Computed values

At the harmonic transition-state theory on rev-vdW-DF2 level, the elementary step N₂* → 2N* on Mo(110) with a B precoverage of 23.2 × 10¹⁴ atoms/cm² (in-plane cell area 1.12 nm²) (remark: this method missed its lab check on clean surfaces' barriers) shows a log10 of the forward rate constant in s⁻¹ (200 °C) of 11.6, a log10 of the forward rate constant in s⁻¹ (300 °C) of 11.9, a log10 of the forward rate constant in s⁻¹ (400 °C) of 12.1, a log10 of the backward rate constant in s⁻¹ (300 °C, per site at unit coverages) of -7.2 and a log10 of the reaction probability per collision from the gas (300 °C) of -1.6.
At the harmonic transition-state theory on RPBE//rev-vdW-DF2 level, the reaction cyclo[C(CC)CHCHCCHCH]* + O* → cyclo[C(CC)CCHCCHCH]* + OH* on Ru(10-11) shows a log10 of the forward rate constant in s⁻¹ (200 °C, per site at unit coverages) of -6.0, a log10 of the forward rate constant in s⁻¹ (300 °C, per site at unit coverages) of -2.6, a log10 of the forward rate constant in s⁻¹ (400 °C, per site at unit coverages) of -0.3 and a log10 of the backward rate constant in s⁻¹ (300 °C, per site at unit coverages) of 3.6.
At the harmonic transition-state theory on r2SCAN+rVV10//rev-vdW-DF2 level, dissociation of adsorbed cyclo[C(CH₃)CH₂CH₂CH₂CH₂] into cyclo[C(CH₃)CH₂CH₂CH₂CH]* and H* on Ir(111) (remark: the same calculation in rev-vdW-DF2 missed its lab check on barriers) shows a log10 of the forward rate constant in s⁻¹ (200 °C) of 10.2, a log10 of the forward rate constant in s⁻¹ (300 °C) of 10.7, a log10 of the forward rate constant in s⁻¹ (400 °C) of 11.1 and a log10 of the backward rate constant in s⁻¹ (300 °C, per site at unit coverages) of 5.8.
At the harmonic transition-state theory on optB88-vdW//rev-vdW-DF2 level, breakdown of RhCl(CO)₂* into RhCl(CO)* and CO* on an Rh(111) surface carrying a preadsorbed O layer of 9.9 atoms per nm² (in-plane cell area 1.01 nm²) (remark: the same calculation in rev-vdW-DF2 missed its lab check on clean surfaces' barriers; the layer rearranges into a higher form than its reference, and a lower one may exist; the search may have missed a lower arrangement of the layer; the barrier may be far too high, as the top wasn't joined to the reactant; no saddle, as the path falls straight to the products; may be too fast, as any rise to the separated fragments isn't counted) shows a log10 of the forward rate constant in s⁻¹ (200 °C) of -0.3, a log10 of the forward rate constant in s⁻¹ (300 °C) of 1.9, a log10 of the forward rate constant in s⁻¹ (400 °C) of 3.4 and a log10 of the reaction probability per collision from the gas (300 °C, if the layer doesn't block it) of 0.0.
According to harmonic transition-state theory on optB88-vdW//rev-vdW-DF2, the reaction of adsorbed cyclo[CCHCH(O)CH₂CH₂CH] with adsorbed O to adsorbed cyclo[CCCH₂CH₂CH(O)CH] and OH on W(110) (remark: the same calculation in rev-vdW-DF2 missed its lab check on barriers) has a log10 of the forward rate constant in s⁻¹ (200 °C, per site at unit coverages) of 1.9, a log10 of the forward rate constant in s⁻¹ (300 °C, per site at unit coverages) of 3.9, a log10 of the forward rate constant in s⁻¹ (400 °C, per site at unit coverages) of 5.3 and a log10 of the backward rate constant in s⁻¹ (300 °C, per site at unit coverages) of 7.4.